DFT results

monoclinic NaBiO2 [C2/c, No. 15], under uniaxial strain of -0.75% in the [001] direction
functional: GGA-PBE
maximum first-shell bond length around bismuth: 2.382 Å
mean transverse strain ε_trans: 0.251 %

monoclinic Ba2BiSbS6 [C2/m, No. 12], under uniaxial strain of +4.5% in the [100] direction
functional: GGA-PBE
maximum first-shell bond length around bismuth: 2.831 Å
mean transverse strain ε_trans: -1.573 %

BiPO4 [Cmcm]
functional: GGA-PBEsol
maximum first-shell bond length around bismuth: 2.670 Å

monoclinic BiInTa2Se8 [P2, No. 3], under 2 GPa
functional: PBE+D3(BJ)
maximum first-shell bond length around bismuth: 2.899 Å
dilatation ΔV/V: -4.776 %

monoclinic AgBi2S3Br [P21/m, No. 11], under uniaxial strain of +1.2% in the [100] direction
functional: GGA-PBEsol
maximum first-shell bond length around bismuth: 3.292 Å
mean transverse strain ε_trans: -0.403 %

monoclinic Bi2Sb2Se3Te3 [Cm, No. 8], -3% (001) biaxial strain
functional: PBE+D3(BJ)
maximum first-shell bond length around bismuth: 3.172 Å
out-of-plane strain normal to (001): 2.998 %

orthorhombic In5GaSbBi5 [Pmm2, No. 25], under uniaxial strain of +2% in the [010] direction
functional: PBE+D3(BJ)
maximum first-shell bond length around bismuth: 3.149 Å
mean transverse strain ε_trans: -0.761 %

monoclinic MgZnBi4O12 [Pm, No. 6], -1.6% (001) biaxial strain
functional: GGA-PBEsol
maximum first-shell bond length around bismuth: 2.154 Å
out-of-plane strain normal to (001): 1.026 %

SrCaCd4Bi4 [P2/m], -3% biaxial strain in the (001) plane
functional: GGA-PBEsol
maximum first-shell bond length around bismuth: 3.308 Å
out-of-plane strain normal to (001): 2.637 %

orthorhombic Ba2ZnAsBi [Ima2, No. 46], under uniaxial strain of +1.6% in the [100] direction
functional: GGA-PBE
maximum first-shell bond length around bismuth: 2.916 Å
mean transverse strain ε_trans: -0.282 %

orthorhombic Al4P2BiSb [Pmm2, No. 25], under uniaxial strain of -2.4% in the [010] direction
functional: GGA-PBEsol
maximum first-shell bond length around bismuth: 2.668 Å
mean transverse strain ε_trans: 0.621 %

monoclinic In3PAsBi [Pm, No. 6], -0.8% (001) biaxial strain
functional: GGA-PBE
maximum first-shell bond length around bismuth: 2.915 Å
out-of-plane strain normal to (001): 0.473 %